Computed values

At the r2SCAN+rVV10 level, a surface Cu atom (bonded to 9 Cu, and to B and Cl of the adsorbate; 0.1 Å above the adsorbate-free surface's top heavy atom) beside the adsorbed product of the step BCl3 → BCl2* + Cl* on bare Cu(111) (coverage 1.14 per nm²) (remark: the product may have lower forms) shows a shortest Cu–Cu bond of 2.45 angstrom, a longest Cu–Cu bond length of 2.56 angstrom, a length of the Cu-B bond to the adsorbed species of 2.29 angstrom and a length of the Cu-Cl bond to the adsorbed species of 2.70 angstrom. At the PW6B95-D3(BJ)//ωB97X-D3(BJ) level, the vapor-phase conversion of HfI<sub>4</sub> and BCl<sub>3</sub> into HfClI<sub>3</sub> and BCl<sub>2</sub>I by exchange of ligands (remark: not checked against measurements) shows a TS enthalpy at 298 K relative to separated reactants (singlet pathway, step 1 of 2) of 10.1 kJ/mol. According to HSE06 on r2SCAN geometries, a Ga atom (bonded to 5 O; 3.00 Å from the defect) at interstitial H (charge -1; as H on metal; nearest metals Ga at 1.6 Å, Ga at 2.1 Å, In at 2.9 Å, Ga at 3.0 Å and Ga at 3.0 Å) in a-InGaO (In:Ga = 1:5) (remark: such values missed their lab check; a learned potential made the glass; usually not the lowest form at this charge) has a nuclear quadrupole coupling constant C_Q of ⁷¹Ga of -12.3 MHz. According to r²SCAN, substitutional C at the O site with added H near the interface between amorphous Al<sub>2</sub>O<sub>3</sub> and bixbyite In<sub>2</sub>O<sub>3</sub>(001) (0.4 angstroms inside the Al<sub>2</sub>O<sub>3</sub> (amorphous) from interface 1) (remark: one site in one model; includes a wider rearrangement of the stack; the passivant doesn't stay bonded at the defect; an unsure charge correction; not checked against measurements) has a binding energy of H relative to a free H atom (positive if bound), charge state +5 before and after binding of 4.51 eV, an E<sub>b</sub> vs. free H atom (E<sub>F</sub> = E<sub>v</sub> + E<sub>g</sub>/2 in bixbyite In<sub>2</sub>O<sub>3</sub>, > 0 if bound) of 4.02 eV and a hydrogen binding energy referenced to the isolated atom in the n-type limit (Fermi energy at the CBM of bixbyite In<sub>2</sub>O<sub>3</sub>, positive if favorable) of 3.19 eV. According to binary-encounter-Bethe (BEB) theory on Hartree-Fock orbitals with an ωB97M-V threshold, gaseous La(NEtMe)2(OH) (name: bis(ethylmethylamido)(hydroxo)lanthanum) (remark: not checked against measurements) has a total ionization cross section at an incident electron energy of 8 eV of 0.232 Å², a total ionization cross section at an incident electron energy of 10 eV of 1.03 Å², a total ionization cross section at an incident electron energy of 12 eV of 2.05 Å², a total ionization cross section at an incident electron energy of 15 eV of 4.60 Å², a total ionization cross section at an incident electron energy of 20 eV of 10.4 Å² and a total ionization cross section at an incident electron energy of 30 eV of 19.0 Å². At the r2SCAN+rVV10//rev-vdW-DF2 level, CH<sub>3</sub>CCHC* on Al-terminated Ni<sub>2</sub>Al<sub>3</sub>(10-11) (remark: the same calculation in rev-vdW-DF2 missed its lab check) shows a formation energy relative to CH<sub>4</sub>(g) and H<sub>2</sub>(g) of 4.03 eV. At the transition-state theory on r2SCAN+rVV10 level, the reaction Ta-N-H* + BCl3 → Ta-N-BCl2* + HCl (next cycle's ligand exchange; following N-H* + TaCl5 → N-TaCl4* + HCl and then N-TaCl4* + NH3 → N-TaCl3(NH2)* + HCl and then N-TaCl3(NH2)* + NH3 → N-TaCl2(NH2)2* + HCl and then N-TaCl2(NH2)2* + NH3 → N-TaCl(NH2)3* + HCl and then N-TaCl(NH2)3* + NH3 → N-Ta(NH2)4* + HCl; the grafted Ta is bonded to one NH of the surface) on β-Si<sub>3</sub>N<sub>4</sub>(0001) (NH<sub>2</sub>: 6.0/nm², NH: 6.0/nm²) (periodic cell with a 1.50 nm² cross section) (remark: this method missed its lab check on barriers; the products lie above the transition state) shows a log10 of the first-order rate constant in s⁻¹ for barrier crossing from the adsorbed state at 100 °C of 0.8, a log10 of the first-order rate constant in s⁻¹ for barrier crossing from the adsorbed state at 200 °C of 3.3, a log10 of the first-order rate constant in s⁻¹ for barrier crossing from the adsorbed state at 300 °C of 4.9 and a log10 of the first-order rate constant in s⁻¹ for barrier crossing from the adsorbed state at 400 °C of 6.0. According to PBEsol, the polar Pca2₁ phase of ZrO<sub>2</sub> with 12.5 cat.% Sc and 6.25 cat.% W (zero stress, single Zr<sub>26</sub>Sc<sub>4</sub>W<sub>2</sub>O<sub>64</sub> SQS, homogeneous polarization switching via the tetragonal phase) (remark: not checked against measurements) has a polarization switching barrier of 25.9 meV per formula unit, an energy difference between the reversed and initial states at fixed dopant positions of 0.0 meV per formula unit and a ferroelectric polarization P<sub>s</sub> along c, half of the total reversal 2P_s of 51.4 μC cm⁻². According to r2SCAN on HSE06 geometries, a substitutional Sc impurity at the Hf site (Sc<sub>Hf</sub>) in hafnia (HfO<sub>2</sub>) in Pca2<sub>1</sub>, #29 (charge +1, spin 1, about C1 symmetry, nucleus: Sc with 7 O at 2.08 to 2.28 Å, part of the defect, 2.15 Å from the atom with the most spin) (remark: not checked against measurements; a lower, rearranged state exists; the electron may be partly the host's own; the sign means little, as η is near 1) has a ⁴⁵Sc quadrupolar coupling constant C<sub>Q</sub> of -14.2 MHz. According to PBE0-D3(BJ)//ωB97X-D3(BJ), the vapor-phase conversion of SiHCl(CH<sub>2</sub>CH<sub>3</sub>)<sub>2</sub> and Zn(C<sub>2</sub>H<sub>5</sub>)<sub>2</sub> into SiH(CH<sub>2</sub>CH<sub>3</sub>)<sub>3</sub> and Zn(C<sub>2</sub>H<sub>5</sub>)Cl by exchange of ligands (remark: not checked against measurements) has a 298 K activation enthalpy for the singlet channel measured from the separated-reactant asymptote of 91.7 kJ/mol. According to DD-RSH-CAM, a substitutional Se impurity at the O site (Se<sub>O</sub>) in dysprosia (Dy<sub>2</sub>O<sub>3</sub>) in Ia-3, #206 (remark: the host's gap may be too wide; 4f levels left out) has an ε(+4/+2) − E<sub>v</sub> of 2.19 eV, an E<sub>c</sub> − ε(+4/+2) of 4.54 eV, an ε(+2/0) − E<sub>v</sub> of 2.81 eV, an E<sub>c</sub> − ε(+2/0) of 3.91 eV, an ε(0/-1) − E<sub>v</sub> of 6.07 eV and an E<sub>c</sub> − ε(0/-1) of 0.66 eV. At the HSE06 level, the polar Pca2₁ phase of ZrO<sub>2</sub> with 6.25 cat.% Ge and 6.25 cat.% Ce (zero stress, one Zr<sub>28</sub>Ge<sub>2</sub>Ce<sub>2</sub>O<sub>64</sub> special quasirandom structure (SQS)) (remark: the polar phase is strongly distorted; linear only in small fields) shows an average low-frequency dielectric constant at constant strain of 34.2, a static relative permittivity ε<sub>r</sub> along the long axis a at constant strain of 22.5, a static dielectric constant along b at fixed strain of 33.1 and an ε<sub>c</sub> at fixed strain (static, polar axis) of 46.9. At the r2SCAN on HSE06 geometries level, the C-La pair (C<sub>Al</sub>–La<sub>Al</sub>) in alpha-aluminum oxide in R-3c, #167 (charge +2, spin 1/2, about C1 symmetry, nucleus: O with 3 Al at 1.79 to 1.98 Å, 2.08 Å from the atom with the most spin) shows an integrated spin magnetization in the atom's Voronoi volume of 0.342 electrons. According to r2SCAN+rVV10, the reaction Si-H + HCl → Si-Cl + H2 of one molecule with one Si-H bond in silicon-rich hydrogenated amorphous silicon nitride (SiN:H) with 13% H (modelled as Si52N56H16) (at one 1.48 Å bond picked as typical, with the attacked Si bonded to 1 H and 3 N, and the leaving H to 1 Si) (remark: barely checked against measurements; the glass is a bond-switching model; probably about 0.2 eV too low, to judge by coupled cluster on molecules) has an E<sub>TS</sub> (vs. free gas + empty glass) of 1.27 eV and an activation energy E<sub>a</sub> from the lowest-energy pre-reaction state at the bond of 1.73 eV. According to DD-PBE0 on HSE06 geometries, the Mn-P pair (Mn<sub>Ga</sub>–P<sub>N</sub>) in wurtzite gallium(III) nitride (charge +1, spin 3/2, about Cs symmetry, nucleus: Ga with 3 N at 1.92 to 1.93 Å and 1 P at 2.25 Å, 3.72 Å from the atom with the most spin, mean of 2 alike) (remark: the isotropic part lacks core polarization) has a Fermi contact term for ⁶⁹Ga of 12.7 MHz and a ⁶⁹Ga anisotropic hyperfine parameter b (A∥ = a + 2b) of 1.55 MHz. At the HSE06 level, a substitutional C impurity at the O site (C<sub>O</sub>) in alpha-gallium(III) oxide (net charge: -1, unpaired electrons: 1) shows a d(C–Ga) for the 2 closest Ga atoms of 1.92 angstrom, a C–Ga bond-stretching force constant (2 nearest Ga neighbours) of 12.9 eV/Å², a distance from C to each of its 3rd to 4th closest Ga neighbors of 2.05 angstrom and a C–Ga bond-stretching force constant k (3rd–4th closest Ga atoms) of 5.1 eV/Å². At the r²SCAN level, S-substituted Mo site at the tetragonal MoSi<sub>2</sub>(110)–β-Si<sub>3</sub>N<sub>4</sub>(0001) coincidence-lattice interface (substituting on the most compressed Mo site, one solute atom per 0.53 nm², matched at 3:1 surface cells, rotated by 29.9°, Si<sub>3</sub>N<sub>4</sub> strained by 3.1% and 2.8%) (remark: not checked against measurements; an idealized interface, with no sites tried inside the Si3N4) shows a segregation energy relative to a substitutional site in bulk MoSi<sub>2</sub> (negative = favorable segregation) of -4.48 eV. According to rev-vdW-DF2, solid Li2(hmds)2(C4H10O)2 (C4H10O has SMILES CCOCC) (molecular crystal, SG P-4n2, 2 f.u./primitive cell) has a lowest optical phonon frequency at q = 0 of 30 1/cm. At the r2SCAN-D4//ωB97X-D3(BJ) level, the post-reaction complex of the silylation WOF<sub>4</sub> + Si<sub>2</sub>Cl<sub>6</sub> → WO(SiCl<sub>3</sub>)F<sub>3</sub> + SiCl<sub>3</sub>F in the gas phase (in the singlet electronic state) (remark: not checked against measurements) shows a relative enthalpy ΔH at 298 K (isolated reactants taken as zero) of -23.0 kJ/mol. According to optB86b-vdW on r2SCAN geometries, Rh in solid solution in niobium metal (Nb) in Im-3m, #229 (remark: the same calculation in r2SCAN missed its lab check on differences between solutes) has an equilibrium E<sub>a</sub> for diffusion via vacancies, from the ground-state site of 4.13 eV. At the HSE06-D3(BJ)//r2SCAN+rVV10 level, the reaction O-InCl2* + H2O → O-InCl(OH)* + HCl (co-reactant's ligand exchange; following O-H* + InCl3 → O-InCl2* + HCl; the grafted In is bonded to one O and one OH of the surface) on hydroxylated rutile-SnO<sub>2</sub>(110) carrying 4.7 terminal OH nm⁻² and 4.7 bridging OH nm⁻² (1.29 nm² slab cell) (remark: not checked against measurements; sensitive to the slab's thickness) shows an E<sub>ads</sub> before reaction (negative = bound) of -0.91 eV, an overall reaction energy at the best site found, separated reactants to separated products of 0.57 eV and a reaction energy from separated reactants to adsorbed products, before desorption of 0.20 eV. At the RPBE on r2SCAN geometries level, Ni migration by the vacancy mechanism in RhSi in Pnma (on Si's site, paired with a vacancy of Si, axes b < a < c) (remark: not checked against measurements; activation energies built on it missed their lab check) shows an E<sub>m</sub> along [010] of 0.39 eV, an upper bound on the barrier to 3D long-range migration, E<sub>m</sub> of 1.55 eV and a peak energy of the highest impurity–vacancy exchange step, measured from the most strongly bound impurity–vacancy pair of 0.16 eV. At the rev-vdW-DF2 on r2SCAN+rVV10 geometries level, the reaction Si-C + CH3OH → Si-OCH3 + H-C of one molecule with one Si-C bond in CH<sub>2</sub>-bridged OSG (SiCOH) with CH<sub>2</sub> at 25% of the bridging sites (modeled as Si<sub>32</sub>C<sub>16</sub>O<sub>48</sub>H<sub>32</sub>) (for one 1.86 Å Si–C bond selected for low transition-state energy, attacked Si coordinated by 3 O and 1 C, leaving C by 2 H and 2 Si, at 108°, 111° and 114° to the breaking bond) (remark: not checked against measurements; the glass is a bond-switching model) shows an energy of the pre-reaction complex relative to the gas-phase molecule and the bare glass of -0.39 eV. According to RPBE on r2SCAN geometries, vacancy-assisted Hf migration in vanadium mononitride (VN) in P-6m2, #187 (substitutional on the V site, paired with a V vacancy, chemical potentials limited by the elemental phases or spontaneous vacancy formation, competing compounds neglected) (remark: the same calculation in r2SCAN missed its lab check; a structure wasn't relaxed in its final electronic state; diffusion in real samples may be far faster) has a diffusion activation energy at the equilibrium vacancy concentration under V-rich conditions of 5.89 eV and a diffusion activation energy at the equilibrium vacancy concentration under N-rich conditions of 3.94 eV.